crystal & functional & remark & harmonic Gibbs free energy of adsorption at 10 Pa and 200 °C [eV] & harmonic Gibbs free energy of adsorption at 10 Pa and 300 °C [eV] & harmonic Gibbs free energy of adsorption at 10 Pa and 400 °C [eV] \\
\hline
SiF$_{2}$/TiSi$_{2}$(021) adsorption system (C49 phase, Si outermost layer, axes ordered a < c < b) & RPBE//rev-vdW-DF2 & the same calculation in rev-vdW-DF2 missed its lab check on binding energies & -0.22 & 0.04 & 0.29 \\